GaAlAsSb (Pmm2), (100) surface, 10.5 Å film by r²SCAN+D3(BJ)-ATM => ionisation energy 4.88 eV
CdAg₂GeSe₃Te (Cm, no. 8), (010) slab, 12.6-Å-thick slab by r2SCAN => ionisation energy 5.79 eV